DFT results

When ZrMoTe4 (Pmmn, no. 59) is calculated with BEEF-vdW, the E_form is -0.43 eV atom⁻¹.
We ran rVV10 on Zr3SSe3Te2 (P3m1, no. 156) and found that its E_form is -1.21 eV atom⁻¹.
When ordered Si1.75Ge1.25P4 (P1, no. 1) is calculated with N12, the E_form is 0.04 eV atom⁻¹.
When CdBiS2Br (C2/m) is calculated with r²SCAN+D4, the E_form is -0.83 eV atom⁻¹.
We ran r2SCAN on Ga5P3AsSb (R3m, no. 160) and found that its E_form is -0.40 eV atom⁻¹.
We ran PET-OMat-S (machine-learned potential) on CrCo2 (Immm, no. 71) and found that its E_form is 0.07 eV atom⁻¹.
When HfCu4Al (F-43m, no. 216) is calculated with LDA, the E_form is -0.20 eV atom⁻¹.
We ran AM05 on PtPd2NiGe2 (P-4m2, no. 115) (remark: doubtful: it includes the strain energy of another functional's geometry) and found that its E_form is -0.50 eV atom⁻¹.
We ran optPBE-vdW on LaThSe4Cl4 (C2) and found that its E_form is -1.74 eV atom⁻¹.
We ran PET-OMat-S (machine-learned potential) on Rb3TaSeTe3 (R3m, no. 160) and found that its E_form is -0.88 eV atom⁻¹.
When Pb3ZnSn2S6 (C2/m) is calculated with SevenNet-l3i5 (machine-learned potential), the E_form is -0.49 eV atom⁻¹.
When Mg3HfZr2Ni6 (Immm, no. 71) is calculated with PBEsol, the E_form is -0.33 eV atom⁻¹.
We ran r²SCAN+D3(BJ) on CaMg2NSb (P4/mmm, no. 123) and found that its E_form is -0.95 eV atom⁻¹.
We ran SOGGA11 on B2NP (I-42d) and found that its E_form is -0.43 eV atom⁻¹.
When ordered Mg0.2Zn0.8O (R3m, no. 160) is calculated with PBEsol, the E_form is -1.72 eV atom⁻¹.
We ran PBEsol on Rh2CdIn3 (Fmmm) and found that its E_form is -0.31 eV atom⁻¹.